Computed values

bare C54-TiSi2(001), reaction C4H9S* + H2O → BuSH + OH* at a full inhibitor layer of butanethiol (bound by BuSH → C4H9S* + H*; 5.1 per nm²), 1.57 nm² cell by r2SCAN+rVV10 (remark: the slab has a lower form) → d_TS(H–S) of the bond formed in the reaction 1.72 angstrom, O–H separation at the saddle point for the bond that breaks 1.13 angstrom, S–Si separation at the saddle point for the bond that breaks 3.12 angstrom, S–Ti separation at the saddle point for the bond that breaks 2.52 angstrom, minimum possible magnitude of the transition state's imaginary frequency 337 cm⁻¹, zero-point vibrational energy (ZPVE) correction to the transition-state energy vs separated reactants -0.03 eV
ZnO(0001) (wurtzite, hydroxylated, bridging OH 5.6/nm²), reaction C4H9S* → C4H8 + SH* at a full inhibitor layer of butanethiol (bound by BuSH + OH* → C4H9S* + H2O; 5.5 per nm²), cell footprint 1.44 nm² by r2SCAN+rVV10 (remark: the polar slab has an unscreened field) → d_TS(H–S) of the bond formed in the reaction 1.98 angstrom, S–C separation at the saddle point for the bond that breaks 2.74 angstrom, C–H separation at the saddle point for the bond that breaks 1.28 angstrom, minimum possible magnitude of the transition state's imaginary frequency 1186 cm⁻¹, ZPE correction to E_a -0.21 eV